First-principles data

compound & symmetry & case & theory & result \\
\hline
SnTe5 & P2/m & (110) facet & r2SCAN+rVV10 & surface formation energy 0.35 J/m2 \\
NiPdF6 & R-3 & - & r2SCAN+U & calculated smallest direct gap 2.14 eV; calculated Eg (with SOC) 2.12 eV \\
Sn3WO6 & C2/c & - & MPB, on r2SCAN+rVV10 with the gap of HSE06 & shortest anomalous-dispersion wavelength λ_min of a waveguide 821 nm \\
LiFeSi & P21/m & - & DFT (r2SCAN) & mass density 3.71 g/cm^3; energy above the convex hull of competing phases 133 meV/atom; cohesive energy (E_coh) 3.77 eV atom⁻¹; total DOS at the Fermi energy 0.43 per eV per atom \\
Bi3VO7 & P-1 & - & a fit to the RPA's screening (on r2SCAN's bands) & inverse screening length 1.30 Å⁻¹ \\
Ba3Sc4O9 & R-3m & - & the Wannier-Mott model (on r2SCAN's masses and permittivity) & excitonic binding energy EB from the Mott–Wannier model 0.370 eV; Wannier-Mott exciton radius 4.5 Å \\
Ba2Rh12Sb7 & P-6 & - & DFT (r2SCAN) & mass density 9.82 g/cm^3; energy above the convex hull of competing phases 27 meV/atom; cohesive energy (E_coh) 4.69 eV atom⁻¹; total DOS at the Fermi energy 0.72 per eV per atom \\
Ti2GaSb3 & P-4m2 & - & DFT (r2SCAN) & mass density 7.24 g/cm^3; energy above the convex hull of competing phases 40 meV/atom; cohesive energy (E_coh) 3.72 eV atom⁻¹; total DOS at the Fermi energy 0.42 per eV per atom \\